Calculated properties

[r²SCAN] YRhSbO [#129]: optical dielectric constant (real part, 633 nm) = 13, imaginary part of the dielectric function at 633 nm = 12
[r²SCAN] Ir3B2 [#43]: optical dielectric constant (real part, 633 nm) = -0.54, imaginary part of the dielectric function at 633 nm = 22
[r²SCAN] Er2CoGa8 [#123]: optical dielectric constant (real part, 633 nm) = -3.8, imaginary part of the dielectric function at 633 nm = 33
[r²SCAN] Ca2MgZn4Ge3 [P-4m2]: optical dielectric constant (real part, 633 nm) = 8.1, imaginary part of the dielectric function at 633 nm = 23
[r²SCAN] La3Mg2Pd4 [#12]: optical dielectric constant (real part, 633 nm) = -5.4, imaginary part of the dielectric function at 633 nm = 13
[r²SCAN] Y3NiGa2Al3 [P-62m]: optical dielectric constant (real part, 633 nm) = 4.3, imaginary part of the dielectric function at 633 nm = 22
[r²SCAN] SrLa2Zn9 [#166]: optical dielectric constant (real part, 633 nm) = -8.1, imaginary part of the dielectric function at 633 nm = 20
[r²SCAN+rVV10] copper antimony diselenide (CuSbSe2) [#160]: optical dielectric constant (real part, 633 nm) = 6.2, imaginary part of the dielectric function at 633 nm = 20
[r²SCAN] ordered LaGe0.5Si1.5 [#44]: optical dielectric constant (real part, 633 nm) = -4.0, imaginary part of the dielectric function at 633 nm = 17
[r²SCAN] LaNi4Zn [F-43m]: optical dielectric constant (real part, 633 nm) = -7.6, imaginary part of the dielectric function at 633 nm = 23
[r²SCAN] Ta2Pt [Fmmm]: optical dielectric constant (real part, 633 nm) = 3.6, imaginary part of the dielectric function at 633 nm = 28
[r²SCAN] WCr [#221]: optical dielectric constant (real part, 633 nm) = 6.3, imaginary part of the dielectric function at 633 nm = 29
[r²SCAN] Ba2GaSi [#38]: optical dielectric constant (real part, 633 nm) = 6.9, imaginary part of the dielectric function at 633 nm = 12
[r²SCAN] LaNi2GeAs [P4/nmm]: optical dielectric constant (real part, 633 nm) = 3.0, imaginary part of the dielectric function at 633 nm = 13
[r²SCAN] ScZnAl [P-6m2]: optical dielectric constant (real part, 633 nm) = -1.2, imaginary part of the dielectric function at 633 nm = 13
[r²SCAN] Y3ZnIn2 [#123]: optical dielectric constant (real part, 633 nm) = -0.07, imaginary part of the dielectric function at 633 nm = 28
[r²SCAN] Ca2Ag3ZnGa4 [#115]: optical dielectric constant (real part, 633 nm) = -13, imaginary part of the dielectric function at 633 nm = 12
[r²SCAN] Ba2In3GaAl4 [P-4m2]: optical dielectric constant (real part, 633 nm) = 3.1, imaginary part of the dielectric function at 633 nm = 29
[r²SCAN+rVV10] Ba2RuRhSi2 [#115]: optical dielectric constant (real part, 633 nm) = 1.0, imaginary part of the dielectric function at 633 nm = 7.5
[r²SCAN] Pd5S2 [C2/c]: optical dielectric constant (real part, 633 nm) = -2.4, imaginary part of the dielectric function at 633 nm = 12
[r²SCAN] MgHfZn6 [#38]: optical dielectric constant (real part, 633 nm) = -2.4, imaginary part of the dielectric function at 633 nm = 29
[r²SCAN] Ba2Pt6InGa [#166]: optical dielectric constant (real part, 633 nm) = -2.3, imaginary part of the dielectric function at 633 nm = 16
[r²SCAN] AgAuZn [Cm]: optical dielectric constant (real part, 633 nm) = -16, imaginary part of the dielectric function at 633 nm = 5.7
[r²SCAN] Zr3CoAl3Ge2 [#189]: optical dielectric constant (real part, 633 nm) = 5.6, imaginary part of the dielectric function at 633 nm = 24